{"formula": "In4Se3", "sg": "Pnnm", "xc": "strained cells' levels (r²SCAN, without spin-orbit coupling)", "hole deformation potential [eV]": 2.6}
{"formula": "tetragonal Al2 Si1 Te1", "sg": "No. 122", "xc": "strained cells' levels (r²SCAN, without spin-orbit coupling)", "hole deformation potential [eV]": 1.7}
{"formula": "orthorhombic Ga1 K1 Sb4", "sg": "No. 62", "xc": "strained cells' levels (r²SCAN, without spin-orbit coupling)", "hole deformation potential [eV]": 2.6}
{"formula": "rhombohedral Bi2 S1 Se2", "sg": "No. 166", "xc": "strained cells' levels (r²SCAN, without spin-orbit coupling)", "hole deformation potential [eV]": 4.7}
{"formula": "trigonal Ca1 P2 Zn2", "sg": "No. 164", "case": "temperature: 600, bands: hse06, carriers: holes, doping: 19", "xc": "strained cells' levels (r²SCAN, without spin-orbit coupling)", "hole deformation potential [eV]": 2.4}
{"formula": "chalcopyrite ZnSnP2", "xc": "strained cells' levels (r²SCAN, without spin-orbit coupling)", "hole deformation potential [eV]": 1.8}
{"formula": "trigonal Mg3 S2 Se1", "sg": "No. 164", "case": "temperature: 900, bands: hse06, carriers: holes, doping: 19", "xc": "strained cells' levels (r²SCAN, without spin-orbit coupling)", "hole deformation potential [eV]": 3.9}
{"formula": "monoclinic Ca3 Ga2 P4", "sg": "No. 15", "xc": "strained cells' levels (r²SCAN, without spin-orbit coupling)", "hole deformation potential [eV]": 1.8}